LiTiRhPb (F-43m); DFT (PBEsol); calculated band gap: 1.03 eV
VWCo$_{2}$Sb$_{2}$ (P-4m2); DFT (PBEsol); density of states within about 0.2 eV of the Fermi level: 1.030 states/eV per atom; spin polarisation near the Fermi level: 81.48 %; largest spin moment on one atom: 1.963 μB
RhPt$_{5}$ (C2/m); BEEF-vdW; density of states within about 0.2 eV of the Fermi level: 2.003 states/eV per atom
VFeCoGa (F-43m), -1.6% (001) biaxial strain; DFT (r2SCAN) (remark: without LO-TO splitting); top optical phonon: 263 cm-1
SrLaO$_{4}$ (Cm), biaxially strained by +2.25% in the (100) plane, cell otherwise fixed; DFT (r2SCAN) (remark: doubtful: the average over energy may be far from the value at the Fermi level itself, and can even change the other way); density of states within about 0.2 eV of the Fermi level: 1.147 states/eV per atom
LaPd (Cmcm); DFT (r2SCAN) (remark: without LO-TO splitting); top optical phonon: 120 cm-1
K$_{4}$NiP$_{2}$S$_{8}$ (P-1); GW (G0W0@r2SCAN); calculated band gap: 3.12 eV
CuAgMnSbS$_{4}$ (I-4); DFT (LDA) (remark: doubtful: it includes the strain energy of another functional's geometry); energy of formation: -0.22 eV/atom
Mg$_{2}$InN (R-3m); OFR2; density of states within about 0.2 eV of the Fermi level: 0.279 states/eV per atom; mean Fermi velocity: 5.449 10⁵ m/s
Ti$_{2}$Cu$_{3}$ (C2/m), fixed Ti$_{2}$Pd$_{3}$ cell; HSEsol; density of states within about 0.2 eV of the Fermi level: 0.607 states/eV per atom
BaPbSe$_{2}$ (R-3m); DFT (PBEsol) (remark: without LO-TO splitting); top optical phonon: 141 cm-1
Ba$_{2}$CaO$_{3}$ (C2/c); DD-RSH-CAM; calculated band gap: 5.83 eV
MgIn$_{2}$SnN$_{4}$ (I-42m); hybrid DFT (HSE06) (remark: without LO-TO splitting); top optical phonon: 648 cm-1
Ag$_{3}$RhCu$_{6}$ (Pm); PET-OMat-S (machine-learned potential); energy of formation: 0.13 eV/atom
Ni$_{2}$TaPO$_{7}$ (Cm); DFT (r2SCAN) (remark: not the ground state; without LO-TO splitting); top optical phonon: 1107 cm-1
Cs5RbAu4I2 (C2/m); DFT (PBEsol); bulk modulus: 10 GPa